Formula, Symmetry, Case, Theory, Remark, Result
(110)-oriented intermetallic TaRu3 surface, "Pm-3m, No. 221", "outermost layer a half-occupied layer of Ru, subsurface TaRu", r2SCAN meta-GGA, -, direction-averaged surface stress (tensile positive) 1.9 N/m
YB3O6, "Ibam, No. 72", "Be on the B site, site 4b at 0.5 0 0.25, in the growth that favours it most", r2SCAN with HSE06 band edges, further charges may be stable, defect formation energy with E_F halfway between the VBM and CBM -0.27 eV
CuGa3As2Te2, "P-4m2, No. 115", C on the As site, r2SCAN+rVV10 with HSE06 band edges, -, (0/-) acceptor level above the valence band 0.04 eV; (0/-) acceptor level below the conduction band 0.90 eV
monoclinic ZrO2, P21/c, Sc on Zr's site next to Si on Zr's site, HSE06 hybrid DFT, the host may rearrange around Sc_Zr–Si_Zr(+2); the host may rearrange around Sc_Zr(+1), complex binding energy for Fermi level at the host's own trapped hole's level (energy cost of separating the pair) 0.33 eV
CdxSr1−xS (x = 0.979), "P63mc, No. 186", random-alloy phase, HSE06 hybrid DFT, -, calculated E_g (with SOC) 2.25 eV
barium palladium fluoride (BaPdF4), "I4/mcm, No. 140", "(112) facet, outermost layer F, subsurface 2 F, from the bulk band edges", HSE06 hybrid DFT, -, ionization energy 7.64 eV
yttrium aluminum carbide (YAl3C3), "P63/mmc, No. 194", "(10-10) facet, outermost layer Al2C (out of Al3C3), subsurface AlC2 (out of Al3C3) and 2 Y", r2SCAN meta-GGA, -, direction-averaged surface stress (tensile positive) 2.1 N/m
InVO4, Cmcm, "(110) surface, ending in O over V and 2 O", r2SCAN meta-GGA, -, surface energy σ 1.28 J/m^2
EuCl2, Pnma, "(100) surface, ending in Cl over Cl", r2SCAN+rVV10, -, outward displacement of the outermost Cl atoms relative to the slab centre -0.22 Å
(100)-oriented monoclinic Dy2O3 surface, "C2/m, No. 12", "outermost layer a half-occupied layer of O, subsurface DyO", r2SCAN meta-GGA, -, outward displacement of the outermost O atoms relative to the slab centre -0.34 Å
(211)-oriented filled skutterudite TbFe4P12 surface, -, "outermost layer P, subsurface Fe (out of Fe2P2), P, P and P", r2SCAN meta-GGA, -, work function Φ 4.74 eV
Zn3SeS2, Cc, "Ni on Zn's site, site 4a at 0.02 0.41 0.01", r2SCAN with HSE06 band edges, -, emission bandwidth at 300 K for hole capture by a center of charge -1 0.27 eV